r²SCAN+rVV10 predicts that an isolated Co adatom on Ru(0001) with 25% Pd in the top layer (remark: the added element's arrangement is assumed) has a distance to the nearest Ru atom (at the easiest hop's saddle) of 2.34 Å, a height above the clean surface's outermost atom (at the easiest hop's saddle) of 1.83 Å, a Bader charge (at the easiest hop's saddle) of 0.30 e and a magnitude of its Hirshfeld spin moment (at the easiest hop's saddle) of 2.27 μB.
rev-vdW-DF2 predicts that a single Si adatom on bare RuAl(110) has a distance to the nearest Ru atom (at the easiest hop's saddle) of 2.24 Å, a height above the clean surface's outermost atom (at the easiest hop's saddle) of 1.96 Å, a Bader charge (at the easiest hop's saddle) of 0.24 e and a magnitude of its Hirshfeld spin moment (at the easiest hop's saddle) of 0.00 μB.